HSE gives orthorhombic germanium(II) sulfide [No. 38] a calculated band gap E$_{g}$ of 0.00 eV. Experiment gives GeS (Pnma) a band gap of 1.6 eV.
WC predicts that rhombohedral Cd$_{6}$HgTe$_{7}$ [No. 160] has a calculated band gap E$_{g}$ of 0.39 eV.
AM05 gives orthorhombic RuAl$_{2}$ [No. 70] (+3.6% uniaxial strain parallel to [010]) an atomic volume of 14.0 Å³ per atom.
PET-MAD-S 1.6 (machine-learned potential) predicts that rhombohedral BaGeF [No. 166] has a K$_{0}$ of 52 GPa.
PET-OMat-S (machine-learned potential) predicts that triclinic Sc$_{2}$GeSe$_{4}$ [No. 1] (P1 ordered phase, 61% dissimilar pairs) has a polycrystalline shear wave velocity of 2.355 km s⁻¹ and an elastic Debye temperature θ$_{D}$ of 268.0 K.
GGA-PBEsol gives orthorhombic HfSn$_{2}$ [No. 63] (sheared by +4.5% between the [001] and [010] axes) a DOS near E$_{F}$ (about ±0.2 eV) of 0.373 states/eV per atom, a total energy per atom referenced to zero strain of 6.570 meV atom⁻¹ and a shear component of the stress tensor of 2.054 GPa.
r²SCAN gives tetragonal Rb$_{2}$SbSeCl$_{5}$ [No. 107] (remark: doubtful: the gap is so narrow that the bands may be inverted) an electron band mass of 0.39 m_e.
MS2 gives Pb2FeTaO6 [P4/mmm] (-3.6% biaxial strain in the (110) plane) (remark: not the ground state; doubtful: the run may have ended in a false, metastable or unconverged electronic or spin state) a net magnetization of 0.10 μ_B/atom.
r²SCAN predicts that monoclinic K$_{2}$AgYb$_{3}$S$_{6}$ [No. 12] (remark: doubtful) has a formation energy of -1.66 eV per atom.
r²SCAN gives monoclinic Ca$_{2}$GaTe$_{4}$ [No. 11] a density of 5.000 g cm⁻³, an avg. NN distance r$_{NN}$ of 2.787 Å, a length of lattice vector a of 7.817 Å, a length of lattice vector b of 6.555 Å, a c-axis length of 8.929 Å and a conventional unit cell angle β of 106.5 degrees.
r2SCAN+SOC gives tetragonal Ti$_{2}$Mo$_{5}$ [No. 139] an atomic volume of 15.6 Å³ per atom.
r²SCAN predicts that tetragonal FeZn$_{2}$ [No. 139] (parallel magnetic moments) has a net magnetization of 0.87 μ_B/atom.
HSE predicts that InAl3As3P [Amm2] has a photon energy at which the absorption coefficient reaches 10 μm⁻¹ of 3.208 eV, a spectral reflectance at 589 nm of 26.50 %, a RI at 589 nm of 3.122, a k at 589 nm of 0.014, a RI at 193 nm of 1.935 and a k at 193 nm of 2.827.
r²SCAN predicts that tetragonal CoNi$_{3}$Ge$_{2}$ [No. 99] ((001) plane strained biaxially by +2.4%, remaining dimensions unchanged) has a calculated band gap E$_{g}$ of 0.00 eV.
r²SCAN gives monoclinic Ga$_{4}$P$_{3}$F$_{3}$ [No. 8] (remark: doubtful: the cells may differ in a second way, such as a distortion that only some of them made, so their differences needn't come from the stated change) a directional harmonic mean hole mass ⟨1/m$_{h}$*⟩⁻¹ of 0.322 m_e.
TM predicts that tetragonal SrAuCdGe$_{2}$ [No. 119] has a DOS near E$_{F}$ (about ±0.2 eV) of 0.233 states/eV per atom.
r²SCAN predicts that hexagonal Mg$_{3}$Y$_{3}$PtCu$_{2}$ [No. 189] (at 4 gigapascals) has an atomic volume of 20.3 Å³ per atom.
r²SCAN gives NbCo [Pmma] an atomic volume of 13.9 Å³ per atom.
GGA-PBEsol predicts that rhombohedral Hf$_{5}$Al$_{2}$N$_{3}$ [No. 166] (-1% uniaxial strain parallel to [11-20]) has a DOS near E$_{F}$ (about ±0.2 eV) of 0.342 states/eV per atom, a total energy per atom referenced to zero strain of 1.449 meV atom⁻¹ and a tension-positive uniaxial stress of -3.123 GPa.
HLE17 gives cubic barium monosulfide [No. 221] a directional harmonic mean hole mass ⟨1/m$_{h}$*⟩⁻¹ of 0.593 m_e.
BEEF-vdW gives monoclinic SnMoSSe$_{3}$ [No. 6] a DOS near E$_{F}$ (about ±0.2 eV) of 0.373 states/eV per atom.
GGA-PBEsol gives SrGa2PtO6 [R-3] (remark: without LO-TO splitting) a highest Γ-point phonon frequency of 601 cm-1.
PET-OMat-S (machine-learned potential) gives monoclinic Co$_{3}$PtCu$_{4}$ [No. 10] ((001)-plane biaxial strain: -0.8%) an atomic volume of 12.0 Å³ per atom.
SCAN gives orthorhombic Ta$_{2}$MoGe$_{2}$Si$_{4}$ [No. 21] a calculated band gap E$_{g}$ of 0.00 eV.